Computed values

r²SCAN run on intermetallic SrSn (Cmcm), (001)-oriented surface, SrSn-terminated, with SrSn beneath finished: surface energy = 0.59 J/m2
r²SCAN run on LaIr2Ge2 (lanthanum iridium germanide) (P4/nmm), (101)-oriented surface, terminated by half a layer of La, with IrGe beneath finished: surface energy = 1.41 J/m2
r²SCAN run on CrB-type CaSi (Cmcm), (110) surface, ending in Ca over Si finished: surface energy = 1.10 J/m2
r2SCAN+rVV10 run on MgCl2·H2O (Pnma), (001)-oriented surface, H-terminated, with O beneath finished: surface energy = 0.23 J/m2
r²SCAN run on TiSn2O6 (titanium tin oxide) (P42/mnm), (100)-oriented surface, terminated by 3 O, with TiSn2 beneath finished: surface energy = 1.24 J/m2
r²SCAN run on CuAl2AsSe2 (I-4m2), (001)-oriented surface, terminated by half a layer of Cu, with Se beneath finished: surface energy = 0.32 J/m2
r²SCAN run on MgZr3N (magnesium zirconium nitride) (Pm-3m), (111)-oriented surface, terminated by half a layer of N, with MgZr3 beneath finished: surface energy = 1.90 J/m2
r²SCAN run on intermetallic NiPd2 (I4/mmm), (001)-oriented surface, Pd-terminated, with Ni beneath finished: surface energy = 1.64 J/m2
r²SCAN run on rock-salt SnAs (Fm-3m), (110) surface, ending in half a plane of SnAs over SnAs finished: surface energy = 0.54 J/m2
r²SCAN run on intermetallic Ca2PdCu (P21/m), (001)-oriented surface, Ca-terminated, with Cu beneath finished: surface energy = 0.86 J/m2
r²SCAN run on Ti3VC4 (titanium vanadium carbide) (Cmmm), (110)-oriented surface, terminated by half a layer of Ti, with 2 C beneath finished: surface energy = 4.20 J/m2
r²SCAN run on intermetallic Ta6Mo5Mn (Immm), (101)-oriented surface, terminated by half a layer of MoMn, with 2 Ta beneath finished: surface energy = 3.04 J/m2
r²SCAN run on Bi12TiO20 (bismuth titanium oxide) (I23), (110)-oriented surface, terminated by half a layer of Bi, with 3 O beneath finished: surface energy = 0.55 J/m2
r²SCAN run on TlCu2S2 (thallium copper sulfide) (I4/mmm), (101)-oriented surface, S-terminated, with Cu beneath finished: surface energy = 0.42 J/m2
r²SCAN run on Ca2V2O7 (calcium vanadium oxide) (P-1), (001)-oriented surface, O-terminated, with O and O beneath finished: surface energy = 0.63 J/m2
r²SCAN run on ZnFeIrO6 (zinc iron iridium oxide) (P-31c), (10-10)-oriented surface, terminated by FeO2 (out of FeIrO4), with IrO2 (out of FeIrO4) and Zn2O4 beneath finished: surface energy = 1.21 J/m2